Simulation summary

We ran r2SCAN meta-GGA on CoAlF6 in R-3 and found that its ΔHf is -2.97 eV/atom.

When monoclinic La₃Sn₄Ge₂ in C2/m, #12 is calculated with HSE06 hybrid DFT, the ΔHf is -0.65 eV/atom.

When monoclinic SrScAgTe₃ in P2₁/m, #11 is calculated with HSE06 hybrid DFT (remark: doubtful: it includes the strain energy of another functional's geometry), the ΔHf is -1.31 eV/atom.

When orthorhombic LaInOSe₂ in Aem2, #39 is calculated with GGA-PBEsol, the ΔHf is -1.84 eV/atom.